We ran HSEsol on GeTe3 (P21/c) and found that its total magnetic moment per atom is 0.0 μB/atom. We ran r²SCAN on KCuZrSe3 (Cmcm) and found that its modulus of rigidity (G) is 23 GPa and its Young's modulus is 57 GPa. When Zn3SeS2 (Cc) (temperature: 900, bands: hse06, carriers: holes, doping: 19) is calculated with phonons at Γ and the response to a field (r²SCAN), the DC dielectric constant specified in the AMSET settings is 8.9 and the effective polar optical phonon energy ħω_po is 38 meV. We ran HSE06+D3 on InSb3Te6 (R3m) and found that its ρ is 6.93 g/cc and its ΔE vs. competing phases is 4 meV/atom. We ran B3LYP on CaBeSn2P4 (I-4) and found that its total magnetic moment per atom is 0.0 μB/atom. We ran r²SCAN, at 300 K with vibrations on CdSnP2 chalcopyrite and found that its V(300 K) from r2SCAN with phonon contributions is 25.69 Å³/atom. When CuNi3O6 (Cmmm) is calculated with r²SCAN+DMFT at 600 K, paramagnetic, with an assumed rate for phonons, the DMFT resistivity at 600 K is 231 uOhm cm. We ran HSE06 on SrGeTeO6 (P312) (temperature: 300) and found that its c-axis lattice thermal conductivity at 300 K from the Boltzmann transport equation with HSE06 is 5.50 W/(m K).